[r2SCAN meta-GGA] EuRb3F6 in R-3m: net moment = 0.60 μB/atom
[r2SCAN+U+rVV10] Ni(CH3O2N2)2·2H2O in C2/c: net moment = 0.00 μB/atom